| crystal | case | functional | remark | result |
|---|---|---|---|---|
| reaction of SiCl(CH3)3 with PH3 to form CH3Si(CH3)2PH2 and HCl in the gas phase | - | transition-state theory with Eckart tunneling on PW6B95-D3(BJ)//ωB97X-D3(BJ) | the same calculation in ωB97M-V missed its lab check on rates | log10 of the rate constant in cm³ molecule⁻¹ s⁻¹ (100 °C, high-pressure limit) -34.2; log10 of the rate constant in cm³ molecule⁻¹ s⁻¹ (200 °C, high-pressure limit) -29.7; log10 of the rate constant in cm³ molecule⁻¹ s⁻¹ (300 °C, high-pressure limit) -26.8; log10 of the rate constant in cm³ molecule⁻¹ s⁻¹ (400 °C, high-pressure limit) -24.7 |
| Co(CH2CHCH2)(CO)3 + CH3CH(CH3)OH → Co(CH3CH(CH3)O)(CO)3 + CH3CHCH2 (protonolysis, gas phase) | - | transition-state theory with Eckart tunneling on PW6B95-D3(BJ)//ωB97X-D3(BJ) | the same calculation in ωB97M-V missed its lab check on rates; needs a change of spin, so may be far slower; another path, which needs no crossing of spins, may set the rate | log10 of the rate constant in cm³ molecule⁻¹ s⁻¹ (100 °C, triplet path, high-pressure limit) -27.5; log10 of the rate constant in cm³ molecule⁻¹ s⁻¹ (200 °C, triplet path, high-pressure limit) -24.6; log10 of the rate constant in cm³ molecule⁻¹ s⁻¹ (300 °C, triplet path, high-pressure limit) -22.8; log10 of the rate constant in cm³ molecule⁻¹ s⁻¹ (400 °C, triplet path, high-pressure limit) -21.4 |
| the gas-phase oxidative addition Ni(CO)3 + PH3 → NiH(PH2)(CO)3 | - | transition-state theory with Eckart tunneling on CCSD(T)//ωB97X-D3(BJ) | the same calculation in ωB97M-V missed its lab check on rates; a large T1 diagnostic; a far lower saddle may exist; may be far slower at low pressure; its basis overbinds saddles with such heavy atoms, so the barrier is probably too low | log10 of the rate constant in cm³ molecule⁻¹ s⁻¹ (100 °C, high-pressure limit) -27.5; log10 of the rate constant in cm³ molecule⁻¹ s⁻¹ (200 °C, high-pressure limit) -24.5; log10 of the rate constant in cm³ molecule⁻¹ s⁻¹ (300 °C, high-pressure limit) -22.5; log10 of the rate constant in cm³ molecule⁻¹ s⁻¹ (400 °C, high-pressure limit) -21.0 |
| bimolecular oxidative-addition reaction between Ni(CO)3(g) and HF(g) producing NiHF(CO)3(g) | - | transition-state theory with Eckart tunneling on PBE0-D3(BJ)//ωB97X-D3(BJ) | the same calculation in ωB97M-V missed its lab check on rates; may be far slower at low pressure | log10 of the rate constant in cm³ molecule⁻¹ s⁻¹ (100 °C, high-pressure limit) -35.4; log10 of the rate constant in cm³ molecule⁻¹ s⁻¹ (200 °C, high-pressure limit) -30.5; log10 of the rate constant in cm³ molecule⁻¹ s⁻¹ (300 °C, high-pressure limit) -27.3; log10 of the rate constant in cm³ molecule⁻¹ s⁻¹ (400 °C, high-pressure limit) -25.0 |
| homogeneous gas-phase step Ir(Me-amd)(CO)2 + H ⟶ Ir(CH3NC(CH2)NCH3)(CO)2 + H2, with Me-amd = N,N'-dimethylacetamidinate | Me-amd: N,N'-dimethylacetamidinate | transition-state theory with Eckart tunneling on ωB97M-V//ωB97X-D3(BJ) | not checked against measurements; the pair may be trapped as a complex | log10 of the rate constant in cm³ molecule⁻¹ s⁻¹ (100 °C, high-pressure limit) -15.5; log10 of the rate constant in cm³ molecule⁻¹ s⁻¹ (200 °C, high-pressure limit) -14.7; log10 of the rate constant in cm³ molecule⁻¹ s⁻¹ (300 °C, high-pressure limit) -14.0; log10 of the rate constant in cm³ molecule⁻¹ s⁻¹ (400 °C, high-pressure limit) -13.5 |
| gas-phase abstraction Sc(Me-amd)3 + H → Sc(CH3NC(CH2)NCH3)(Me-amd)2 + H2 | Me-amd: N,N'-dimethylacetamidinate | transition-state theory with Eckart tunneling on PBE0-D3(BJ)//ωB97X-D3(BJ) | not checked against measurements | log10 of the rate constant in cm³ molecule⁻¹ s⁻¹ (100 °C, high-pressure limit) -13.3; log10 of the rate constant in cm³ molecule⁻¹ s⁻¹ (200 °C, high-pressure limit) -12.8; log10 of the rate constant in cm³ molecule⁻¹ s⁻¹ (300 °C, high-pressure limit) -12.4; log10 of the rate constant in cm³ molecule⁻¹ s⁻¹ (400 °C, high-pressure limit) -12.1 |
| gas-phase silylation Pt(acac)2 + SiH2Cl2 → Pt(SiHCl2)(acac) + Hacac | Hacac: acetylacetone (enol), acac: acetylacetonate | transition-state theory with Eckart tunneling on PBE0-D3(BJ)//ωB97X-D3(BJ) | not checked against measurements | log10 of the rate constant in cm³ molecule⁻¹ s⁻¹ (100 °C, high-pressure limit) -27.5; log10 of the rate constant in cm³ molecule⁻¹ s⁻¹ (200 °C, high-pressure limit) -24.7; log10 of the rate constant in cm³ molecule⁻¹ s⁻¹ (300 °C, high-pressure limit) -22.9; log10 of the rate constant in cm³ molecule⁻¹ s⁻¹ (400 °C, high-pressure limit) -21.5 |
| reaction of GeHF3 with HF to form GeF4 and H2 in the gas phase | - | transition-state theory with Eckart tunneling on r2SCAN-D4//ωB97X-D3(BJ) | the same calculation in ωB97M-V missed its lab check on rates | log10 of the rate constant in cm³ molecule⁻¹ s⁻¹ (100 °C, high-pressure limit) -30.8; log10 of the rate constant in cm³ molecule⁻¹ s⁻¹ (200 °C, high-pressure limit) -27.1; log10 of the rate constant in cm³ molecule⁻¹ s⁻¹ (300 °C, high-pressure limit) -24.6; log10 of the rate constant in cm³ molecule⁻¹ s⁻¹ (400 °C, high-pressure limit) -22.8 |
| reaction of InF3 with CH3SH to form In(CH3S)F2 and HF in the gas phase | - | transition-state theory with Eckart tunneling on CCSD(T)//ωB97X-D3(BJ) | the same calculation in ωB97M-V missed its lab check on rates; in ωB97M-V at 300 °C it's limited by collisions, so only an upper bound; overstated, as the saddle lies below the reactants; its basis overbinds saddles with such heavy atoms, so the barrier is probably too low | log10 of the rate constant in cm³ molecule⁻¹ s⁻¹ (100 °C, high-pressure limit) -9.4; log10 of the rate constant in cm³ molecule⁻¹ s⁻¹ (200 °C, high-pressure limit) -9.4; log10 of the rate constant in cm³ molecule⁻¹ s⁻¹ (300 °C, high-pressure limit) -9.4; log10 of the rate constant in cm³ molecule⁻¹ s⁻¹ (400 °C, high-pressure limit) -9.5 |
| BCl(CH2CH3)2 + Zn(C2H5)2 → B(CH2CH3)3 + Zn(C2H5)Cl (gas-phase ligand exchange) | - | transition-state theory with Eckart tunneling on r2SCAN-D4//ωB97X-D3(BJ) | not checked against measurements; overstated, as the saddle lies below the reactants | log10 of the rate constant in cm³ molecule⁻¹ s⁻¹ (100 °C, high-pressure limit) -16.7; log10 of the rate constant in cm³ molecule⁻¹ s⁻¹ (200 °C, high-pressure limit) -16.6; log10 of the rate constant in cm³ molecule⁻¹ s⁻¹ (300 °C, high-pressure limit) -16.5; log10 of the rate constant in cm³ molecule⁻¹ s⁻¹ (400 °C, high-pressure limit) -16.4 |
| gas-phase abstraction Ta((CH3)3CN)(N(CH3)2)3 + OH → Ta(CH3C(CH2)(CH3)N)(N(CH3)2)3 + H2O | - | transition-state theory with Eckart tunneling on r2SCAN-D4//ωB97X-D3(BJ) | not checked against measurements; overstated, as the saddle lies below the reactants; the pair may be trapped as a complex | log10 of the rate constant in cm³ molecule⁻¹ s⁻¹ (100 °C, high-pressure limit) -9.3; log10 of the rate constant in cm³ molecule⁻¹ s⁻¹ (200 °C, high-pressure limit) -9.6; log10 of the rate constant in cm³ molecule⁻¹ s⁻¹ (300 °C, high-pressure limit) -10.0; log10 of the rate constant in cm³ molecule⁻¹ s⁻¹ (400 °C, high-pressure limit) -10.4 |
| reaction of MoI4 with N2H4 to form Mo(NH2NH)I3 and HI in the gas phase | - | transition-state theory with Eckart tunneling on r2SCAN-D4//ωB97X-D3(BJ) | the same calculation in ωB97M-V missed its lab check on rates | log10 of the rate constant in cm³ molecule⁻¹ s⁻¹ (100 °C, high-pressure limit) -11.3; log10 of the rate constant in cm³ molecule⁻¹ s⁻¹ (200 °C, high-pressure limit) -11.8; log10 of the rate constant in cm³ molecule⁻¹ s⁻¹ (300 °C, high-pressure limit) -12.1; log10 of the rate constant in cm³ molecule⁻¹ s⁻¹ (400 °C, high-pressure limit) -12.3 |
| the gas-phase silylation Ru(C2H5)Cp(CO)2 + SiH2Cl2 → Ru(SiHCl2)Cp(CO)2 + C2H6 | - | transition-state theory with Eckart tunneling on PW6B95-D3(BJ)//ωB97X-D3(BJ) | not checked against measurements; part of the path wasn't followed, so the barrier may be higher; a lower saddle may exist | log10 of the rate constant in cm³ molecule⁻¹ s⁻¹ (100 °C, high-pressure limit) -37.9; log10 of the rate constant in cm³ molecule⁻¹ s⁻¹ (200 °C, high-pressure limit) -33.2; log10 of the rate constant in cm³ molecule⁻¹ s⁻¹ (300 °C, high-pressure limit) -30.1; log10 of the rate constant in cm³ molecule⁻¹ s⁻¹ (400 °C, high-pressure limit) -27.9 |
| SiH2F2(g) + SiH4(g) → 2 SiH3F(g) | - | transition-state theory with Eckart tunneling on ωB97M-V//ωB97X-D3(BJ) | not checked against measurements | log10 of the rate constant in cm³ molecule⁻¹ s⁻¹ (100 °C, high-pressure limit) -36.2; log10 of the rate constant in cm³ molecule⁻¹ s⁻¹ (200 °C, high-pressure limit) -31.2; log10 of the rate constant in cm³ molecule⁻¹ s⁻¹ (300 °C, high-pressure limit) -28.0; log10 of the rate constant in cm³ molecule⁻¹ s⁻¹ (400 °C, high-pressure limit) -25.7 |
| O + Al(C2H5)3 → OH + Al(CH3CH)(C2H5)2 (abstraction, gas phase) | - | transition-state theory with Eckart tunneling on ωB97M-V//ωB97X-D3(BJ) | in ωB97M-V at 300 °C it's limited by collisions, so only an upper bound; overstated, as the saddle lies below the reactants; the pair may be trapped as a complex | log10 of the rate constant in cm³ molecule⁻¹ s⁻¹ (100 °C, high-pressure limit) -9.2; log10 of the rate constant in cm³ molecule⁻¹ s⁻¹ (200 °C, high-pressure limit) -9.2; log10 of the rate constant in cm³ molecule⁻¹ s⁻¹ (300 °C, high-pressure limit) -9.1; log10 of the rate constant in cm³ molecule⁻¹ s⁻¹ (400 °C, high-pressure limit) -9.1 |